Calculated properties

Q: What does r²SCAN give for a (100) film of ZrPd2Al5 (about 10 Å thick (on the ordered crystal's own axes), with Cd for the outermost Al)?
A: The work function is 4.35 eV.

Q: What does N12 give for an Au_Hg center in tetragonal Ba2Hg (I4/mmm, No. 139) (1/9 substitution)?
A: The substitution energy is -0.08 eV.